Simulation summary

Compound, Space group, Case, Theory, Result
LaY5As6, C2/m, -, r²SCAN, a-axis lattice constant 7.215 Å; length of lattice vector b 12.50 Å; lattice parameter c 7.215 Å; D_calc 5.594 g/cm³; average nearest-neighbor distance 2.910 Å; interaxial angle β in the conventional cell 109.5 °
Bi2STeCl2, P3m1, "Br substituting for Cl (site 1 of 2), 1 in 8", r2SCAN+D3(BJ), "a-axis lattice constant 4.149 Å; lattice parameter c 12.41 Å; ⟨dNN⟩ (dopant site, 3-fold coordination) 3.065 Å; relative change in mean atomic volume 0.944 %"